Simulation summary

AuCuPdSn (space group #156)
functional: SevenNet-l3i5 (machine-learned potential)
c11: 88.14 GPa
c12: 109.2 GPa
c13: 69.90 GPa
c33: 157.2 GPa
c44: 20.34 GPa

ordered Pd₂Si₀.₂₅Ge₀.₇₅ (space group #187)
functional: SevenNet-l3i5 (machine-learned potential)
c11: 188.0 GPa
c12: 206.2 GPa
c13: 120.4 GPa
c33: 168.8 GPa
c44: 27.00 GPa

W₂CAl (space group #166)
functional: PET-OMAD-S (machine-learned potential)
c11: 209.8 GPa
c12: 195.1 GPa
c13: 183.9 GPa
c33: 396.1 GPa
c44: 0.06 GPa

LaAl₆ (space group #221)
functional: r2SCAN
remark: doubtful: the cell is unstable against strain in DFT
c11: 97.69 GPa
c12: 13.14 GPa
c44: -20.42 GPa

Au₃Sb₄Sn₂ (space group #164)
functional: PET-OMat-S (machine-learned potential)
c11: 80.27 GPa
c12: 73.21 GPa
c13: 69.15 GPa
c33: 87.45 GPa
c44: 6.82 GPa

Al2O2Se (space group I4/mmm)
functional: PBEsol
remark: doubtful: the cell is unstable against strain in DFT
c11: 242.8 GPa
c12: 159.7 GPa
c13: 42.21 GPa
c33: 190.5 GPa
c44: -29.30 GPa

LuFeBC (space group #99)
functional: MACE-MPA-0 (machine-learned potential)
c11: 181.1 GPa
c12: 73.71 GPa
c13: 81.87 GPa
c33: 199.9 GPa
c44: -80.60 GPa

HgPbSe₂ (space group #156)
functional: MACE-MPA-0 (machine-learned potential)
remark: doubtful: the cell is unstable against strain in DFT
c11: 35.12 GPa
c12: 20.08 GPa
c13: 22.38 GPa
c33: 33.69 GPa
c44: -2.58 GPa

NbP (space group #225)
functional: PET-MAD-S 1.6 (machine-learned potential)
c11: 338.9 GPa
c12: 64.08 GPa
c44: -20.23 GPa

TiNF (space group F-43m)
functional: PET-MAD-S 1.6 (machine-learned potential)
remark: doubtful: the cell is unstable against strain in DFT
c11: 494.8 GPa
c12: 102.2 GPa
c44: -981.7 GPa

CuHgO₂ (space group #156)
functional: MACE-MPA-0 (machine-learned potential)
c11: 82.59 GPa
c12: 81.56 GPa
c13: 59.95 GPa
c33: 171.0 GPa
c44: -68.15 GPa

AgNiAl₃ (space group #156)
functional: EAM (force field)
c11: 60.20 GPa
c12: 89.91 GPa
c13: 60.45 GPa
c33: 137.2 GPa
c44: 7.80 GPa

PbZnSeTe (space group R3m)
functional: LDA
remark: doubtful: the cell is unstable against strain in DFT
c11: 51.40 GPa
c12: 34.67 GPa
c13: 30.68 GPa
c33: 59.08 GPa
c44: -19.85 GPa

Ga-III (space group #139)
functional: PET-OMat-S (machine-learned potential)
c11: 46.11 GPa
c12: 56.38 GPa
c13: 41.38 GPa
c33: 58.05 GPa
c44: -6.06 GPa

PbZn₅S₃Se₃ (space group #156)
functional: MACE-MPA-0 (machine-learned potential)
c11: 76.14 GPa
c12: 48.06 GPa
c13: 29.74 GPa
c33: 103.2 GPa
c44: -32.46 GPa

In₄BP₃Sb₂ (space group #160)
functional: PET-OMat-S (machine-learned potential)
c11: -83.99 GPa
c12: 180.2 GPa
c13: 35.71 GPa
c33: 109.8 GPa
c44: 13.75 GPa